| Compound | Space group | System | Method | Remark | Result |
|---|---|---|---|---|---|
| hydroxylated hexagonal La2O3(0001), with 10.0 OH per nm² | - | Al atom (in AlCl2; bonded to 2 Cl, and to 2 O of the surface) of the adsorbed product of the step O-H* + AlCl3 → O-AlCl2* + HCl, coverage 0.83 per nm² | r2SCAN on r2SCAN+rVV10 geometries | one of several forms of this termination; the surface is metastable, as it has a lower form; the product may have lower forms; a little less sure, as it converged slowly | final-state Bader charge of Al, including the core-hole charge 2.73 e; adsorbate Bader electron gain in the core-hole state (overstates charge transfer) 0.32 |
| Al interstitial in a-GeS2 | - | 0 charge state, average over supercells | r²SCAN | a learned potential made the glass; charge or spin leaves the guest in some cells | Bader charge of aluminum (Al) at the saddle point of the diffusion hop 2.03 e; total magnetisation at the diffusion saddle point 1 μ_B; shortest interatomic distance to Al at the migration transition state 2.20 Å; elastic strain energy of the glass network at the migration transition state 3.96 eV |
| amorphous Al2O3 with 7.2 OH per nm² | - | surface Al atom (bonded to 4 O, and to N of the adsorbate; 1.7 Å below the adsorbate-free surface's top heavy atom) beside intact adsorbed ZrCp(NMe2)3, coverage 0.45 per nm² | r2SCAN on r2SCAN+rVV10 geometries | one small patch, and a learned potential made the glass; the surface is metastable, as it has a lower form; at best metastable, as a reacted form is lower; a bond of the surface opens | Al Bader charge (ground state) 2.50 e; final-state Bader charge of Al, including the core-hole charge 2.89 e |
| NiAl | Pm-3m, #221 | cleavage along a (110) plane doped with Al at Ni sites, 2.16 Al per nm² or 1 per 4 primitive cells of the plane, neutral cell, cut between atomic planes 2.02 Å apart, with Ni and Al outermost on both sides, with Al in the crystal before cleaving | r²SCAN | - | net Bader charge of aluminum 0.20 e; minimum Al-Al distance 2.602 Å; sheet-normal dilatation 0.08 Å |
| bare GaN(10-10) surface | - | Al atom (in CH3AlCl; bonded to C and Cl, and to 2 N and Ga of the surface) of reacted AlMe2Cl (split into CH3AlCl (on Ga and N) and CH3 (on Ga)), surface coverage 1.01 nm⁻² | r2SCAN on r2SCAN+rVV10 geometries | other products may be lower | Al Bader charge (ground state) 2.34 e; final-state Bader charge of Al, including the core-hole charge 2.42 e; adsorbate Bader electron gain in the core-hole state (overstates charge transfer) 0.45 |
| bare Al(111) | - | surface Al atom (bonded to 6 Al, and to Cl and W of the adsorbate; 0.3 Å above the adsorbate-free surface's top heavy atom) beside the adsorbed product of the step WCl5 → WCl4* + Cl*, coverage 0.91 per nm² | r2SCAN on r2SCAN+rVV10 geometries | the product may have lower forms | Al Bader charge (ground state) 0.83 e; final-state Bader charge of Al, including the core-hole charge -0.41 e |
| AlN(0001) with 75% F coverage relative to the top-layer Al sites | - | surface Al atom (bonded to 3 N, and to C and Zn of the adsorbate; 1.7 Å below the adsorbate-free surface's top heavy atom; one of 2 alike) beside intact adsorbed ZnEt2, surface coverage 1.00 nm⁻² | r2SCAN on r2SCAN+rVV10 geometries | the slab has an unscreened polarization field; at best metastable, as a reacted form is lower; a bond of the surface opens | Al Bader charge (ground state) 2.38 e; final-state Bader charge of Al, including the core-hole charge 2.50 e; max–min spread in initial-state Al 2p3/2 chemical shifts among like atoms 0.17 eV |
| pristine (001) facet of m-HfO2 | - | Al atom (bonded to 3 C, and to O of the surface) of intact adsorbed AlEt3, surface coverage 0.95 nm⁻² | r2SCAN on r2SCAN+rVV10 geometries | the surface is metastable, as it has a lower form; at best metastable, as a reacted form is lower | Al Bader charge (ground state) 2.32 e; final-state Bader charge of Al, including the core-hole charge 2.41 e; adsorbate Bader electron gain in the core-hole state (overstates charge transfer) 0.22 |
| c-In2O3 | - | zinc–aluminum defect pair (Zn_In–Al_In), charge -1, on the In site with 6 O at 2.18 Å and the In site with 6 O at 2.13 to 2.23 Å, atom: Al with 6 O at 1.92 to 2.03 Å, part of the defect | r²SCAN | - | net Bader charge on Al in the ground state 2.52 e |
| monoclinic ZrO2 | P21/c, #14 | yttrium–aluminum defect pair (Y_Zr–Al_Zr), charge -2, atom: Al with 6 O at 1.87 to 2.11 Å, part of the defect | r²SCAN | - | net Bader charge on Al in the ground state 2.52 e |
| bare TiN(100) surface | - | Al atom (in C4H10AlO; bonded to O and C, and to 2 N and 2 Ti of the surface) of the adsorbed product of the step AlMe2(OiPr) → AlMe(OiPr)* + Me*, surface coverage 0.86 nm⁻² | r2SCAN on r2SCAN+rVV10 geometries | the program warned about the relaxation's electronic state; the product may have lower forms | Al Bader charge (ground state) 2.33 e; final-state Bader charge of Al, including the core-hole charge 2.37 e; adsorbate Bader electron gain in the core-hole state (overstates charge transfer) 0.76 |
| α-quartz GeO2 | P3121 | Al on Ge's site next to P on Ge's site, charge 0, atom: Al with 4 O at 1.72 to 1.81 Å, part of the defect | r²SCAN | - | net Bader charge on Al in the ground state 2.51 e |
| amorphous HfO2 between Ti3AlC(001) electrodes | - | Al atom (bonded to 8 Ti at 2.69 to 3.12 Å, 1 Hf at 2.79 Å and 1 La at 3.18 Å; bonded to the added La; in the electrode's outer plane) at La on Hf's site (2.7 Å into the amorphous HfO2 from the electrode's outer plane) in a stack | r²SCAN | one small model of the interface; the stack's own moments are left out | Al Bader charge (ground state) -1.30 e |